Calculated properties

- Cl8F3HLa4 in Imm2, No. 44, under an applied pressure of 0.5 GPa: r2SCAN+D3(BJ) calculated band gap 4.36 eV
- Mg3STe2 in Imm2, No. 44: PET-OMat-S (machine-learned potential) G_Hill 14.95 GPa, Hill Young's modulus EH 39.92 GPa, Poisson's ratio from the Hill-averaged bulk and shear moduli 0.336, polycrystalline P-wave velocity 4.277 km s⁻¹, polycrystalline shear wave velocity 2.128 km s⁻¹, θD from elastic constants 228.3 K